DFT results

Calculations on an As vacancy with added H near the interface of Al2O3 on As-terminated In0.5Ga0.5As(001) (1.1 Å into the In0.5Ga0.5As from interface 1, the upper As-terminated (001) face of In0.5Ga0.5As against Al2O3) with DFT-HSE06 (remark: one site in one model; one charge is only metastable; the passivant doesn't stay bonded at the defect; its depth differs with its charge; this method missed its lab check) yield a +4/+2 trap level above the In0.5Ga0.5As valence band edge of -0.64 eV.